DFT results

HSE06 predicts that the point defect Mg$_{\mathrm{Al}}$ in aluminum antimonide (remark: spin-orbit coupling matters here, and is left out; may be too deep; not checked against measurements) has a (0/−) level relative to the valence band maximum of 0.19 eV and a (0/−) level's depth below the conduction band minimum of 1.57 eV.

HSE06 predicts that the point defect W$_{\mathrm{i}}$ in alpha-alumina [R$\bar{3}$c, rhombohedral] (ground-state configuration in each charge state) (remark: the supercell may bias an open shell's anisotropy; not checked against measurements) has a slope of defect formation energy vs. (001) biaxial tensile strain, charge state +2, Fermi level at VBM of -320 meV/% and a dE_f/dε (uniaxial stress ∥ [100], tensile ε > 0, q = +2, E$_F$ = E$_{VBM}$) of -112 meV/%.

HSE06 on r2SCAN geometries gives an In atom (neighbours O at 2.09, 2.15, 2.18, 2.20, 2.25 and 2.26 Å; nearest metal Ga at 2.79 Å; 4.91 Å from the defect) at an O vacancy holding one H (charge 0; as H on metal; the missing O was bonded to 2 In and 1 Zn; nearest metals In at 1.9 Å, In at 2.3 Å, Zn at 2.4 Å, In at 3.2 Å and Zn at 3.3 Å) in amorphous InGaZnO4 of low density (5.53 g/cm³) (remark: a learned potential made the glass; this form is never the stable one in HSE06) a spin-up minus spin-down s-electron count in the atomic PAW sphere of 0.003 electrons, a p-orbital spin population in the atom's PAW sphere of 0.000 electrons and a local d spin magnetization in the PAW sphere of 0.001 electrons.

LDA gives wurtzite-structure AlN with an overall cation-site Sc fraction of 33.3% and the dopants placed only in every other basal plane (no applied stress or strain, Al$_{32}$Sc$_{16}$N$_{48}$ cell, mono-domain) a stiffness coefficient C11 of 309 GPa, a stiffness coefficient C12 of 143 GPa, a stiffness coefficient C13 of 139 GPa, a stiffness coefficient C33 of 219 GPa and a stiffness coefficient C44 of 89 GPa.